Calculated properties

When a neutral native Zn interstitial in Zn₂SrP₂ [P3̄m1] (30-atom host supercell) is calculated with r2SCAN, the calculated E_gap (HOMO-LUMO) is 0.000 eV.

When As substituting for O (site 3 of 3) in RuLaBa₂O₆ [P1̄] (1 out of 18) is calculated with HSE06 (remark: not the ground state), the calculated E_gap (HOMO-LUMO) is 0.615 eV, the M_tot per cell is 8 μB and the largest local spin magnetic moment μ_spin is 1.830 μB.

When Al substituting for Bi (next to 3 S) in Bi3Te2S [P-3m1] (1 in 18) is calculated with r2SCAN, the calculated E_gap (HOMO-LUMO) is 0.020 eV.

When O substituting for N (site 2 of 3) in CrMg₃N₄ [Pmn2₁] (1 out of 16) is calculated with TASK, the calculated E_gap (HOMO-LUMO) is 0.223 eV.

We ran PBEsol on SnZnAsSb [I2₁2₁2₁] and found that its calculated E_gap (HOMO-LUMO) is 0.000 eV.

We ran TASK on V₂CaO₅ [Pmmn] (remark: not the ground state) and found that its calculated E_gap (HOMO-LUMO) is 0.684 eV.

We ran SCAN+rVV10 on C substituting for N (site 3 of 4) in InSc₆N₇ [I4/mmm] (x_C = 7.14%) and found that its calculated E_gap (HOMO-LUMO) is 0.000 eV.

We ran rMS-RPBEl on the neutral Pt vacancy in PtTiSi [Pnma] (24-atom host supercell) and found that its calculated E_gap (HOMO-LUMO) is 0.000 eV.

We ran HSE06 on Na substituting for Pt in PtN2 [Pa-3] (1 in 8) (remark: doubtful: the moment doesn't fit the electron count, so bands are partly filled on this k-mesh) and found that its calculated E_gap (HOMO-LUMO) is 0.000 eV, its M_tot per cell is 1.5 μB and its largest local spin magnetic moment μ_spin is 0.119 μB.

We ran r2SCAN on a neutral Sr-on-Cs antisite defect (14-fold site) in Sr₂Cs₂AsSb [P4mm] (24-atom host supercell) and found that its calculated E_gap (HOMO-LUMO) is 0.000 eV.

We ran SG4 on InCuTe₂ [I4̄2d] and found that its calculated E_gap (HOMO-LUMO) is 0.057 eV.

We ran rev-vdW-DF2 on the neutral Ti vacancy (next to 6 Se) in Ti₂Hf₃S₂Se₈ [P3m1] (45-atom host supercell) and found that its calculated E_gap (HOMO-LUMO) is 0.035 eV.